Crystal  Symmetry  Case  Method  Result
SrCuP  P6_3/mmc, No. 194  point defect Ni_Cu, doped with 12.5% nickel  RPBE  DOS within ~0.4 eV of E_F 0.189 states/eV per atom
NbMoN2  P3m1, No. 156  point defect V_Mo^{0} (site 2 of 2), 32-atom simulation cell  AM05  DOS within ~0.4 eV of E_F 0.352 states/eV per atom
SnGe4C  Cm  -  AM05  DOS within ~0.4 eV of E_F 0.132 states/eV per atom
HfZrN2  P4/mmm  C substituting for N (next to 2 Hf and 4 Zr), under +1% of biaxial strain in the (001) plane, 1 in 16  DFT (PBEsol)  DOS within ~0.4 eV of E_F 0.303 states/eV per atom
La6GaAs  P4/mmm, No. 123  -  DFT (PBE)  DOS within ~0.4 eV of E_F 1.193 states/eV per atom
Si3C  P-4m2  P substituting for Si (next to 2 C), 4.17% P  PBE+D4  DOS within ~0.4 eV of E_F 0.106 states/eV per atom
molybdenum phosphide  P3m1, No. 156  point defect P_i^{0}, 36-atom simulation cell  DFT-LDA  DOS within ~0.4 eV of E_F 0.421 states/eV per atom
Co3PtGeSi3  R3  neutral Co-on-Pt antisite, 32-atom cell  r2SCAN meta-GGA  DOS within ~0.4 eV of E_F 0.344 states/eV per atom
C54 TiGe2  Fddd  Ta substituting for Ti, 8.33% Ta  optB88-vdW  DOS within ~0.4 eV of E_F 0.380 states/eV per atom
NbWS2Se2  P-6m2  neutral Nb-on-W antisite, 24-atom cell  GFN1-xTB (tight binding)  DOS within ~0.4 eV of E_F 0.768 states/eV per atom
Hf9W4S  P6_3/mmc, No. 194  point defect S_i^{0}, 28-atom simulation cell  r2SCAN meta-GGA  DOS within ~0.4 eV of E_F 0.681 states/eV per atom
Ba2LaCu2TaO8  P4/mmm, No. 123  -  LAK  DOS within ~0.4 eV of E_F 0.129 states/eV per atom
ordered VMo4Ge1.5Si1.5  C2, No. 5  -  DFT-LDA  DOS within ~0.4 eV of E_F 0.647 states/eV per atom
TaSiC2  P63mc  -  DFT-LDA  DOS within ~0.4 eV of E_F 0.345 states/eV per atom
niobium diselenide  -  point defect Bi_Nb in a sheet, doped with 14.3% bismuth  DFT (PBE)  DOS within ~0.4 eV of E_F 0.515 states/eV per atom
Sc6FeSb2  P-62m, No. 189  -  DFT (PBEsol)  DOS within ~0.4 eV of E_F 0.978 states/eV per atom
Si2CGe  R3m, No. 160  point defect C_Ge^{0}, 28-atom simulation cell  DFT (PBEsol)  DOS within ~0.4 eV of E_F 0.206 states/eV per atom
Fe2PtNi  P4/mmm, No. 123  -  DFT (PBE)  DOS within ~0.4 eV of E_F 0.763 states/eV per atom; spin polarization near E_F -29.01 %; highest spin magnetic moment among all atomic sites 2.726 μB
B2 ScRu  Pm-3m  Zr substituting for Sc, 25% Zr  RPBE  DOS within ~0.4 eV of E_F 0.718 states/eV per atom
Pt5Ni3Ge2Si6  Pm, No. 6  point defect V_Ni^{0} (site 2 of 3), 32-atom simulation cell  DFT (PBE)  DOS within ~0.4 eV of E_F 0.307 states/eV per atom
ordered Hf0.125Ti0.875Si  Fmmm, No. 69  -  DFT (PBEsol)  DOS within ~0.4 eV of E_F 0.599 states/eV per atom
TaMo3N4  P-6m2, No. 187  point defect V_Mo^{0} (site 1 of 2), 32-atom simulation cell  DFT (PBEsol)  DOS within ~0.4 eV of E_F 0.330 states/eV per atom
TaMo  Pm-3m, No. 221  point defect Zr_Ta, site fraction 1/16  DFT (PBEsol)  DOS within ~0.4 eV of E_F 0.721 states/eV per atom
TaW3C4  Pmm2, No. 25  -  DFT (PBEsol)  DOS within ~0.4 eV of E_F 0.339 states/eV per atom